Simulation summary

PBEsol ΔSCF on HSE06 geometries run on amorphous HfO2/amorphous InGaZnO4 heterostructure, Ga atom (bonded to 4 O at 1.82 to 1.92 Å; 3.4 Å from the defect's centre; 4.1 Å into the amorphous InGaZnO4 from the interface) at an O vacancy (charge +2; 2.4 Å into the amorphous InGaZnO4 from the interface) in a stack (remark: atoms' shifts narrowly missed their lab check; one small model of the interface; includes a wider rearrangement of the stack; atoms move off their sites) finished: core-level Ga 2p binding-energy shift (relative to the mean line inside the amorphous InGaZnO4 without the defect) = 0.47 eV, initial-state part of the Ga 2p shift (relative to the mean line inside the amorphous InGaZnO4 without the defect) = 0.48 eV, final-state (screening) part of the Ga 2p shift (relative to the mean line inside the amorphous InGaZnO4 without the defect) = -0.01 eV
r2SCAN on r2SCAN+rVV10 geometries run on hydroxylated m-HfO2(-111) with 2.3 terminal OH, 2.3 bridging OH and 2.3 H2O per nm², C atom (bonded to 3 H and Si; one of 3 alike) of intact adsorbed SiMe3Cl, adsorbate coverage of 0.76 per nm² finished: Bader charge of C (ground state) = -0.73 e, Bader charge of C (with the core hole, counting its charge) = -1.39 e, adsorbate's gain of Bader electrons with the core hole (which overstates the charge transfer) = 0.06, range of the initial-state C 1s shifts over the like atoms (highest less lowest) = 0.28 eV
LAK on r2SCAN geometries run on non-crystalline In–Ga–Zn oxide with [In]:[Ga]:[Zn] = 1:3:6, O atom (neighbours Ga at 1.89 Å (which has 5 O), Ga at 1.90 Å (3 O), In at 2.16 Å (6 O), Zn at 2.32 Å (5 O); 3.0 Å from the defect) at an O vacancy with one H 2.3 Å away (charge 0; as H on metal; the missing O was bonded to 1 Ga and 2 Zn; the metals nearest to the vacant site are Ga at 1.7 Å, Zn at 1.8 Å, Zn at 2.2 Å, Zn at 2.6 Å and Ga at 3.2 Å) (remark: not checked against measurements; a learned potential made the glass; this form is never the stable one in HSE06) finished: isotropic ¹⁷O hyperfine coupling = -40.5 MHz, principal ¹⁷O hyperfine value (smallest in size) = -33.8 MHz, principal ¹⁷O hyperfine value (middle in size) = -34.0 MHz, principal ¹⁷O hyperfine value (largest in size) = -53.8 MHz
rev-vdW-DF2 run on bare TiO2(110) in the rutile structure, ordered monolayer of the amine C18H39N (R-NH2 → RNH2*, R = octadecyl) (remark: not checked against measurements; sensitive to the slab's thickness; a small difference, which magnifies errors) finished: reaction energy per added molecule (on going from 2.61 to 3.49 per nm², negative if favourable) = -2.1 eV
r2SCAN+rVV10 run on adsorbate-free MgO(100), etch step *MgCl + HCl(g) → *MgCl-Cl + H (on 1 O) (HCl splitting its H-Cl bond; once the site has reacted with 1 HCl), 1.41 nm² surface cell (remark: not checked against measurements; other bonds change too) finished: reaction energy (from the separated reactants to the product) = -0.99 eV
ωB97M-V/C-PCM//B3LYP-D4 run on oxidation by H2O2 in the presence of F⁻ in water of the Si-C bond of Si(OH)2F-CH2SiH3, a molecular model of SiC or SiCO, microsolvated by 3 additional waters, 1 M etchant with its components preassociated, oxidation via a stepwise route (remark: this method missed its lab check; the change with temperature is unreliable; probably too high, as this functional overestimates saddles with a long O-O bond) finished: log10 of the Eyring rate per bond in s⁻¹ (80 °C, 1 mol/L of preassociated etchant) = -9.6
r2SCAN molecular dynamics run on β-Si3N4(0001) functionalized with 6.0 Si–H bonds per nm² and 6.0 NH per nm², one impact of a neutral 25 eV Ar atom, 0° off-normal, 0 K slab, initial line of flight 0.10 Å from H (0.6 Å above z = 0) and 0.53 Å from N (0.2 Å below), depth z positive into the slab from the outermost host atom (remark: one trajectory, not a mean) finished: kinetic energy of the slab (at 42.2 fs) = 6.67 eV, kinetic energy of the slab (at 63.5 fs) = 6.47 eV, kinetic energy of the slab (at 101.6 fs) = 6.97 eV, kinetic energy of the slab (at 130.4 fs) = 7.88 eV, kinetic energy of the slab (at 143.7 fs) = 7.65 eV, kinetic energy of the slab (at 170.3 fs) = 6.22 eV
HSE06 on r2SCAN geometries run on amorphous InGaO_x (In/Ga = 1/2), O atom (bonded to 1 In and 2 Ga at 1.87 to 2.13 Å), pristine, quenched model 7 (remark: such values missed their lab check; a learned potential made the glass) finished: quadrupole coupling C_Q of ¹⁷O = 3.22 MHz
PBEsol run on Cu2Al3 [P-3m1], antisite disorder, long-range order parameter 0.75, where 1 is ordered and 0 random (remark: a cell changed shape, which a film might not allow) finished: density = 4.68 g/cm³, volume change from the perfect crystal with as many sites (uncertain by 0.5 points or more) = 1.5 %
B3LYP-D4/C-PCM with no outer waters run on aqueous [Co(C5HF6O2)(H2O)4]⁺ ion, octahedral, quartet, ligand bound by 2 carbonyl O; ligand, in any protonation state: hexafluoroacetylacetonate finished: O-H bond length of the most positive H = 0.971 Å, zero-point energy = 428.2 kJ/mol, coordination number of Co = 6
r²SCAN run on bixbyite In2O3 [Ia-3, cubic], silver atom occupying an indium lattice site (Ag_In), on In bonded to 6 O at 2.18 Å on average, magnetization 0 μB per cell at charge +2 and 1 μB per cell at charge +1 (remark: such values missed their lab check) finished: relaxation energy (charge +2, from the geometry of charge +1) = 0.60 eV, Huang Rhys factor (charge +2, from the geometry of charge +1) = 13, effective phonon energy (charge +2, along the +2/+1 configuration coordinate) = 38 meV, relaxation energy (charge +1, from the geometry of charge +2) = 0.76 eV, Huang Rhys factor (charge +1, from the geometry of charge +2) = 18, effective phonon energy (charge +1, along the +2/+1 configuration coordinate) = 35 meV
PBEsol on HSE06 geometries run on corundum (Al2O3), iridium atom occupying an aluminum lattice site (Ir_Al), charge -1, spin 1/2, about C1 symmetry, nucleus: Al with 6 O at 1.82 to 2.03 Å, 2.75 Å from the atom with the most spin (remark: the isotropic part lacks core polarization) finished: isotropic ²⁷Al hyperfine coupling a = -2.75 MHz, axial ²⁷Al hyperfine coupling b (A∥ = a + 2b) = 0.84 MHz
r2SCAN molecular dynamics run on a-SiO2 with F (reconstructed), one impact of a neutral 5 eV O atom, vertical incidence, aimed 0.1 Å from the highest Si, line passing 0.89 Å from an F at z = +0.8 Å and 0.10 Å from an Si at z = −0.4 Å (z up from the top), slab 0 K, at the projectile's peak force (remark: one trajectory, not a mean; a learned potential made the glass) finished: force on the projectile = 8.5 eV/Å, distance from the projectile to the nearest F atom = 1.61 Å, depth of the projectile (below the host's highest atom, negative above it) = -2.04 Å
r2SCAN+rVV10 run on α-AlF3(01-12) with an added AlF3 monomer, ligand transfer F* + AlCl(CH3)2 → CH3* + AlFCl(CH3), which hands CH3 to the added Al atom (originally bonded to 5 F; already with 1 CH3 in place of as many F), 1.92 nm² surface cell (remark: the saddle covers only part of the step) finished: zero-point correction to the activation barrier (from the adsorbed state) = -0.02 eV, zero-point correction to the transition-state energy (relative to the separated reactants) = 0.02 eV
optB88-vdW on rev-vdW-DF2 geometries run on clean gold (111) surface, ordered monolayer of the phosphonic acid C4H11O3P (R-PO(OH)2 → RPO3* + H2, R = butyl), molecular coverage 4.58 nm⁻², 1 per periodic cell (remark: this kind of calculation missed its lab check; such changes were mostly too negative; noisy by about 0.05 eV; without the herringbone reconstruction) finished: change in work function on coating = 0.02 eV
r2SCAN+rVV10 run on Au/Ta(100) (single adatom) finished: distance to the nearest Ta atom (at the easiest hop's saddle) = 2.67 Å, height above the clean surface's outermost atom (at the easiest hop's saddle) = 2.22 Å, Bader charge (at the easiest hop's saddle) = -0.75 e, magnitude of its Hirshfeld spin moment (at the easiest hop's saddle) = 0.00 μB